{"compound": "NiCu", "system": "(001) slab, about 8 Å thick ({311} on the underlying cubic axes), with Ag for the outermost Cu", "method": "PBEsol", "net magnetic moment [μB per atom]": 0.20}
{"compound": "sulvanite-type Cu3VSe4", "method": "PBEsol", "lattice constant a [Å]": 5.516, "density [g/cm³]": 5.515, "mean distance to the nearest neighbour [Å]": 2.360, "mean distance from Se to its 4 nearest neighbours [Å]": 2.369, "experiment": "a = 5.569 Å (sulvanite type)"}
{"compound": "NaMo3S3", "space_group": "P6_3/m", "system": "silver atom occupying a sodium lattice site, 1 in 4", "method": "AM05", "net spin moment of the cell [μB]": 0.022, "largest spin moment on one atom [μB]": 0.003}
{"compound": "ordered TaAs0.5P0.5", "space_group": "Imm2", "system": "neutral lithium interstitial, 36-atom cell, from the pure elements", "method": "r2SCAN", "remark": "doubtful: it includes the strain energy of another functional's geometry", "formation energy [eV]": 1.08}